formula; system; method; remark; min. Mo-O bond distance [angstrom]; maximum Mo–O bond length [angstrom]; min. Mo-Cl bond distance [angstrom]; maximum Mo–Cl bond length [angstrom]; Mo–Pd bond length to the surface [angstrom]; height above the topmost non-hydrogen atom of the adsorbate-free surface [angstrom]
bare Pd(111); Mo atom (bonded to 2 O and 2 Cl, and to Pd of the surface) of intact adsorbed MoO2Cl2, coverage 0.95 per nm²; r²SCAN+rVV10; at best metastable, as a reacted form is lower; 1.69; 1.73; 2.43; 2.46; 2.52; 2.4